Computed values

| Compound | Case | Theory | Remark | Result |
|---|---|---|---|---|
| amorphous In-Ga-Zn oxide (In:Ga:Zn = 1:2:1) | O atom (bonded to 1 In, 1 Ga and 1 Zn; 3.04 Å from the defect) at an O vacancy holding two H (charge +2; as one H on metal and a hydroxyl; the missing O was bonded to 1 In, 1 Ga and 1 Zn; nearest metals Zn at 1.9 Å, Ga at 2.1 Å, In at 2.9 Å, Ga at 3.3 Å and Ga at 3.3 Å) | LAK on r2SCAN geometries | such values missed their lab check; a learned potential made the glass | oxygen-17 quadrupolar coupling C_Q 5.56 MHz |
| amorphous Ga-Zn oxide (Ga:Zn = 1:5) | O atom (bonded to 1 Ga and 3 Zn; to 1 Ga and 2 Zn without the defect; 3.80 Å from the defect) at interstitial H (charge +1; as a hydroxyl; nearest metals Zn at 2.4 Å, Zn at 2.5 Å, Zn at 2.5 Å, Zn at 2.6 Å and Zn at 2.6 Å) | r²SCAN | such values missed their lab check; a learned potential made the glass | oxygen-17 quadrupolar coupling C_Q 3.83 MHz; quadrupolar asymmetry 0.44 |
| amorphous indium-gallium oxide (2:1 In:Ga) | O atom (bonded to 3 In; 2.76 Å from the defect) (the lower in coupling of 2 such) at an O vacancy holding one H (charge +1; as H on metal; the missing O was bonded to 2 In and 1 Ga; nearest metals Ga at 1.9 Å, In at 2.1 Å, In at 2.2 Å, In at 3.4 Å and In at 3.6 Å) | r²SCAN | such values missed their lab check; a learned potential made the glass | oxygen-17 quadrupolar coupling C_Q 2.55 MHz; quadrupolar asymmetry 0.43 |
| amorphous gallium-zinc oxide (2:1 Ga:Zn) | O atom (bonded to 3 Ga; 3.95 Å from the defect) at interstitial H (charge -1; as H on metal; nearest metals Ga at 1.7 Å, Zn at 1.8 Å, Ga at 2.2 Å, Zn at 3.0 Å and Ga at 3.1 Å) | r²SCAN | such values missed their lab check; a learned potential made the glass; usually not the lowest form at this charge | oxygen-17 quadrupolar coupling C_Q 3.71 MHz; quadrupolar asymmetry 0.29 |
| amorphous indium-zinc oxide (1:2 In:Zn) | O atom (bonded to 2 In and 2 Zn; 3.17 Å from the defect) at an O vacancy with one H 2.6 Å away (charge -1; as H on metal; the missing O was bonded to 2 In and 1 Zn; the metals nearest to the vacant site are Zn at 1.7 Å, In at 1.7 Å, In at 1.9 Å, In at 3.2 Å and Zn at 3.7 Å) | HSE06 on r2SCAN geometries | such values missed their lab check; a learned potential made the glass; metals trap two of the electrons, and in HSE06 such forms are almost never as stable as charge +1; the sign means little, as η is near 1 | oxygen-17 quadrupolar coupling C_Q 0.98 MHz |
| amorphous Ga-Zn oxide (Ga:Zn = 5:1) | O atom (bonded to 2 Ga and 1 Zn; 3.68 Å from the defect) at an O vacancy holding one H (charge -1; as H on metal; the missing O was bonded to 2 Ga and 2 Zn; nearest metals Zn at 1.6 Å, Ga at 1.8 Å, Ga at 2.1 Å, Zn at 2.2 Å and Ga at 3.2 Å) | r²SCAN | such values missed their lab check; a learned potential made the glass; metals trap two of the electrons | oxygen-17 quadrupolar coupling C_Q 5.37 MHz; quadrupolar asymmetry 0.16 |
| amorphous In-Ga-Zn oxide (In:Ga:Zn = 2:1:3) | O atom (bonded to 2 In and 2 Zn; 3.09 Å from the defect) at an O vacancy (charge +2; the missing O was bonded to 1 In and 3 Zn; nearest metals Zn at 1.9 Å, Zn at 2.1 Å, In at 2.5 Å, Zn at 2.6 Å and Zn at 3.1 Å) | HSE06 on r2SCAN geometries | such values missed their lab check; a learned potential made the glass | oxygen-17 quadrupolar coupling C_Q -1.71 MHz |
| amorphous indium-gallium oxide (1:2 In:Ga) | O atom (bonded to 3 Ga; 3.95 Å from the defect) at interstitial H (charge -1; as H on metal; nearest metals Ga at 1.6 Å, In at 2.5 Å, Ga at 2.7 Å, Ga at 2.8 Å and In at 3.5 Å) | LAK on r2SCAN geometries | such values missed their lab check; a learned potential made the glass; usually not the lowest form at this charge; includes a lasting rearrangement of the glass | oxygen-17 quadrupolar coupling C_Q 3.94 MHz |
| amorphous In-Ga-Zn-O (In:Ga:Zn = 2:3:1) | O atom (bonded to 2 In, 1 Ga and 1 Zn; 3.01 Å from the defect) at an O vacancy (charge 0; the missing O was bonded to 2 In and 2 Ga; nearest metals Ga at 1.6 Å, In at 1.8 Å, In at 2.5 Å, Ga at 2.8 Å and Zn at 2.9 Å) | LAK on r2SCAN geometries | such values missed their lab check; a learned potential made the glass; the sign means little, as η is near 1 | oxygen-17 quadrupolar coupling C_Q -2.27 MHz |
| amorphous In-Ga-Zn-O (In:Ga:Zn = 5:1:6) | O atom (neighbours Ga at 1.86 Å (which has 4 O), Zn at 2.01 Å (4 O), Zn at 2.04 Å (4 O), In at 2.23 Å (4 O); 3.32 Å from the defect) at an O vacancy with one H 3.3 Å away (charge -1; as H on metal; the missing O was bonded to 2 In and 2 Zn; the metals nearest to the vacant site are In at 1.6 Å, Zn at 1.8 Å, Zn at 2.0 Å, Zn at 2.3 Å and Zn at 3.6 Å) | LAK on r2SCAN geometries | such values missed their lab check; a learned potential made the glass; it may ionize in a larger cell; metals trap two of the electrons, and in HSE06 such forms are almost never as stable as charge +1; the sign means little, as η is near 1 | oxygen-17 quadrupolar coupling C_Q -2.01 MHz; quadrupolar asymmetry 0.78 |
| amorphous indium-zinc oxide (2:1 In:Zn) | O atom (bonded to 2 In and 1 Zn; to 3 In and 1 Zn without the defect; 2.88 Å from the defect) at an O vacancy holding one H (charge +1; as H on metal; the missing O was bonded to 3 In; nearest metals In at 1.7 Å, In at 2.0 Å, In at 3.3 Å, Zn at 3.5 Å and In at 3.6 Å) | LAK on r2SCAN geometries | such values missed their lab check; a learned potential made the glass; includes a lasting rearrangement of the glass | oxygen-17 quadrupolar coupling C_Q 2.65 MHz |
| a-InGaZnO4 | O atom (bonded to 2 In and 2 Zn; to 2 In and 1 Zn without the defect; 3.96 Å from the defect) at an O vacancy (charge +2; the missing O was bonded to 1 In, 1 Ga and 2 Zn; nearest metals Zn at 2.2 Å, Zn at 2.4 Å, Ga at 2.5 Å, In at 2.6 Å and Ga at 3.5 Å) | r²SCAN | such values missed their lab check; a learned potential made the glass | oxygen-17 quadrupolar coupling C_Q -3.45 MHz; quadrupolar asymmetry 0.46 |
| amorphous Ga-Zn oxide (Ga:Zn = 1:1) | O atom (bonded to 3 Ga and 1 Zn; 2.52 Å from the defect) at an O vacancy (charge +2; the missing O was bonded to 2 Ga and 1 Zn; nearest metals Zn at 1.8 Å, Ga at 2.0 Å, Ga at 2.4 Å, Ga at 3.0 Å and Zn at 3.2 Å) | HSE06 on r2SCAN geometries | such values missed their lab check; a learned potential made the glass | oxygen-17 quadrupolar coupling C_Q 4.38 MHz |
| amorphous In-Ga-Zn oxide (In:Ga:Zn = 3:2:1) | O atom (bonded to 2 In and 1 Ga; 2.88 Å from the defect) at an O vacancy holding one H (charge +1; as H on metal; the missing O was bonded to 1 In, 1 Ga and 2 Zn; nearest metals Ga at 1.9 Å, Zn at 2.3 Å, In at 2.5 Å, Zn at 2.6 Å and Ga at 3.2 Å) | HSE06 on r2SCAN geometries | such values missed their lab check; a learned potential made the glass; includes a lasting rearrangement of the glass | oxygen-17 quadrupolar coupling C_Q 3.64 MHz |
| amorphous indium-gallium oxide (1:1 In:Ga) | O atom (bonded to 3 In at 2.04 to 2.10 Å), melt-quench model no. 6, without defects | r2SCAN with semicore states | such values missed their lab check; a learned potential made the glass | oxygen-17 quadrupolar coupling C_Q 5.07 MHz |
| amorphous Ga2O3 | O atom (bonded to 3 Ga; 3.86 Å from the defect) at an O vacancy holding two H (charge 0; as two H on metals; the missing O was bonded to 3 Ga; nearest metals Ga at 1.7 Å, Ga at 2.1 Å, Ga at 2.9 Å, Ga at 3.2 Å and Ga at 3.5 Å) | LAK on r2SCAN geometries | such values missed their lab check; a learned potential made the glass | oxygen-17 quadrupolar coupling C_Q 4.87 MHz |